amorphous Al<sub>2</sub>O<sub>3</sub> surface with an OH density of 7.2 nm⁻², reaction O-H* + SiMe2Cl2 → O-SiMe2Cl* + HCl (SiMe2Cl2 = dichlorodimethylsilane), A = 1.11 nm², P = 10 Pa by transition-state theory on optB88-vdW//r²SCAN+rVV10 (remark: r2SCAN+rVV10 missed its lab check on sticking probabilities; one patch of a glass that a learned potential made; the slab has a lower form) → Arrhenius activation energy of the reaction from the adsorbed state at 250 °C 0.01 eV, log10 of the rate constant from the adsorbed state in s⁻¹ at 250 °C 12.8, decadic logarithm of the reaction probability per incident molecule at 250 °C 0.0
polar orthorhombic (Pca2_1) ZrO<sub>2</sub>, La on 6.25% of cation sites, Ti on 3.12% of cation sites, compensating O vacancies on 1.56% of O sites, zero stress, single Zr<sub>29</sub>La<sub>2</sub>TiO<sub>63</sub> SQS, homogeneous polarization switching via Pbcm, O ions crossing the cation planes by r2SCAN (remark: the same calculation in r2SCAN+rVV10 missed its lab check; real films switch at far lower fields) → E<sub>c</sub> (intrinsic, max. path slope, forward) 13.8 MV/cm, E<sub>c</sub> (intrinsic, max. path slope, backward) 13.0 MV/cm